Computed values

compound  symmetry  system  functional  remark  result
an extra Ir atom in amorphous SiO2 with one OH group to six Si  -  mean over cells' lowest sites  DD-PBE0 on r2SCAN geometries  not checked against measurements; the glass is a bond-switching model  transition level ε(+3/+2) measured from the VBM 1.80 eV; transition level ε(0/-1) measured from the VBM 6.79 eV
LiNbO3-type TaLiO<sub>3</sub>  -  Bi-for-Ta substitution  r2SCAN with HSE06 band edges  spin-orbit coupling matters here, and is left out; the host's gap is unsure  transition level ε(0/-2) measured from the VBM 2.93 eV; transition level ε(0/-2) measured down from the CBM 2.51 eV
C  Fd-3m  Be on C's site next to a vacancy of C, net spin 0 μB at charge 0 and 1 μB at charge -1  HISS  this method missed its lab check  transition level ε(0/-1) measured from the VBM 2.18 eV; transition level ε(0/-1) measured down from the CBM 3.84 eV
BN  #216  H in an interstitial position, net spin 1 μB at charge 0 and 0 μB at charge -1, in a metastable form at charge 0  DD-r2SCAN  -  transition level ε(0/-1) measured from the VBM 4.20 eV; transition level ε(0/-1) measured down from the CBM 2.48 eV